Calculated properties

In2Ge2Ga2TeSe5 (Amm2) / WC (remark: doubtful: it includes the strain energy of another functional's geometry) / heat of formation: -0.35 eV per atom
Sc6Ir3Ni2Pd (Cmmm) / optB88-vdW (remark: doubtful: it includes the strain energy of another functional's geometry) / heat of formation: -0.93 eV per atom
Na3AuO (Pm-3m) / BEEF-vdW / heat of formation: -0.95 eV per atom
HfTi2Al4 (I4/mmm) / r2SCAN+rVV10 / heat of formation: -0.43 eV per atom
PtMnTe4 (P2/m) / rVV10 (remark: not the ground state) / heat of formation: -0.23 eV per atom
CsRbAu2Cl2F4 (Cm) / PET-MAD-S 1.6 (machine-learned potential) / heat of formation: -1.71 eV per atom
Bi2P2Te4IBr3 (Cm) / r2SCAN+rVV10 (remark: doubtful: it includes the strain energy of another functional's geometry) / heat of formation: -0.36 eV per atom
Cd2SePo (I-42d) / PET-MAD-S 1.6 (machine-learned potential) / heat of formation: -0.56 eV per atom
CdAlSbS (R3m) / MACE-MPA-0+D3(BJ) (machine-learned potential) / heat of formation: -0.43 eV per atom
SrPtWO6 (P312) / RPA@r2SCAN / heat of formation: -1.93 eV per atom
HfTi2Fe2OsAl6 (Cm) / r2SCAN / heat of formation: -0.36 eV per atom
BeZnSn2As4 (I-42m) / r2SCAN / heat of formation: -0.26 eV per atom
SrCa3SiGeO8 (C2) / HSE06 / heat of formation: -2.86 eV per atom
BeZn3S4 (P-43m) / LDA / heat of formation: -0.96 eV per atom
LaCoAl5 (P4/mmm) / AM05 / heat of formation: -0.36 eV per atom
Ti6TeSe3 (Amm2) / r2SCAN+rVV10 / heat of formation: -0.96 eV per atom
MgZn2S2Te (P3m1) / mBEEF / heat of formation: -0.96 eV per atom
Rb2Li2SSe (P4mm) / PBEsol / heat of formation: -1.21 eV per atom
SnSi7 (Cmm2) / r2SCAN+SOC (remark: doubtful: it includes the strain energy of another functional's geometry) / heat of formation: 0.18 eV per atom
Ga4NP2As (P-4m2) / PET-OMat-S (machine-learned potential) / heat of formation: -0.26 eV per atom
NaHg2GaTe4 (I-42m) / LDA (remark: doubtful: it includes the strain energy of another functional's geometry) / heat of formation: -0.28 eV per atom
VCu3 (Fm-3m) / MACE-MPA-0 (machine-learned potential) / heat of formation: 0.18 eV per atom
Hf2MnRh (P4/mmm) / PBEsol / heat of formation: -0.61 eV per atom
MgTlAs (P4/nmm) / PET-OMAD-S (machine-learned potential) / heat of formation: -0.31 eV per atom
Sc4Zr (I4/m) / PBEsol / heat of formation: 0.02 eV per atom
B4AsP3 (Cm) / MS-B86bl / heat of formation: -0.36 eV per atom
MgWSe4 (C2/c) / optB88-vdW (remark: doubtful: it includes the strain energy of another functional's geometry) / heat of formation: -0.50 eV per atom
BaAgSn (Imm2) / PET-OMat-S (machine-learned potential) / heat of formation: -0.53 eV per atom
SnSi6C (Pm) / r2SCAN+rVV10 / heat of formation: 0.24 eV per atom
BeTe (F-43m) / vdW-DF-cx / heat of formation: -0.38 eV per atom
YRuZnSi2 (I-4m2) / PBEsol / heat of formation: -0.66 eV per atom
AlB2P2As (I-4m2) / PBEsol / heat of formation: -0.17 eV per atom